DFT results

We ran harmonic transition-state theory on rev-vdW-DF2 on the reaction CH3OH* → CH3* + OH* on Ru(10-15) precovered with 1.2 dmbd per nm² (1.69 nm² cell, dmbd: 2,3-dimethylbutadiene) (remark: this method missed its lab check on clean surfaces' barriers) and found that its log10(k<sub>f</sub>/s⁻¹) at 200 °C is 0.6, its log10(k<sub>f</sub>/s⁻¹) at 300 °C is 2.8, its log10(k<sub>f</sub>/s⁻¹) at 400 °C is 4.3, its log10 of the backward rate constant in site⁻¹ s⁻¹ at 300 °C and unit coverages is -11.1 and its log10 of the reactive sticking probability at 300 °C, assuming no blocking by the layer is -5.4.

We ran HSE06 hybrid DFT on Mg incorporated on the Ga sublattice next to Mn incorporated on the Ga sublattice (Mg<sub>Ga</sub>–Mn<sub>Ga</sub>) in wurtzite GaN (charge 0, spin 3/2, about Cs symmetry, nucleus: Mg with 4 N at 2.02 to 2.12 Å, part of the defect, 3.18 Å from the atom with the most spin) (remark: the isotropic part lacks core polarization) and found that its isotropic hyperfine constant a(²⁵Mg) is -0.80 MHz and its b(²⁵Mg) = (A∥ − a)/2 is -0.15 MHz.

We ran r2SCAN molecular dynamics on one impact of a neutral 25 eV Ar atom on hydroxylated monoclinic HfO2(001), with 7.6 bridging OH per nm², after adding 7.6 HF per nm² (incident along the normal, aimed at a point 0.1 Å from the highest Hf atom, on a line that passes 0.70 Å from F at the top and 1.99 Å from H at the top, slab at 0 K) (remark: not checked against measurements; the total energy wasn't well conserved; one trajectory, not a mean) and found that its final translational energy E<sub>f</sub> of scattered Ar is 3.04 eV, its reflected Ar energy as a percentage of its incident energy is 12.2 %, its kinetic energy of the HF ejected from the front is 2.03 eV, its rotational and vibrational kinetic energy of the HF ejected from the front (as it comes clear) is 0.28 eV, its kinetic energy of the H2O ejected from the front is 0.45 eV and its rotational and vibrational kinetic energy of the H2O ejected from the front (as it comes clear) is 0.04 eV.

When an O atom (in C4H11O3Si; bonded to C and Si) of the adsorbed product of the step O-Si(OEt)3* + H2O → O-Si(OH)(OEt)2* + EtOH (earlier: Si(OEt)4 binds at O-H and loses OEt as EtOH) on amorphous InGaZnO4 with 6.9 OH per nm² (coverage 0.86 per nm²) is calculated with r2SCAN on r2SCAN+rVV10 geometries (remark: one small patch, and a learned potential made the glass; the surface is metastable, as it has a lower form; the product may have lower forms), the ground-state q<sub>Bader</sub>(O) is -1.38 e, the QTAIM charge of O in the presence of the core hole, including the hole's charge is -0.77 e and the adsorbate's uptake of Bader electrons in response to core ionisation (overstates the charge transfer) is 0.12.